With DFT-r2SCAN, we obtain for rhombohedral Re₃Ge [R3̄c] an E_f of 0.30 eV/atom.